Hf3SSe5 (space group P3m1) by r²SCAN+rVV10 → Voigt–Reuss–Hill shear modulus 25.25 GPa, Young's modulus (Voigt–Reuss–Hill average) 61.42 GPa, C11 132.6 GPa, C12 26.47 GPa, C13 8.72 GPa
PtNiGeSi (space group P21/m), +3% uniaxial strain along [100], other dimensions held by GGA-PBEsol → mean density of states in a window of roughly ±0.2 eV centred on E_F 0.368 states/eV per atom
NbVO4 (space group #65), ε_biax = +1.5% in the (001) plane by GGA-PBEsol (remark: not the ground state) → largest on-site spin moment 0.993 Bohr magnetons, E(ε) − E(0) 5.082 meV per atom, mean biaxial stress (tension positive) 4.986 GPa
In2AlGaP2As2 (space group #42) by GGA-PBEsol → calculated minimum vertical band gap 0.679 eV